DFT results

Q: What does PET-OMAD-S (machine-learned potential) give for an ultrathin sheet of MoS₂ (isotropic in-plane strain of +0.8%)?
A: The strain energy per atom is 1.819 meV/atom and the mean normal membrane stress (tension positive) is 1.270 N/m.

Q: What does PET-OMAD-S (machine-learned potential) give for ordered LiTa₀.₅Nb₀.₅O₃ [R3] (uniaxially strained by +1.6% along [1-100])?
A: The strain energy per atom is 1.438 meV/atom and the σ_uniaxial (tensile > 0) is 2.746 GPa.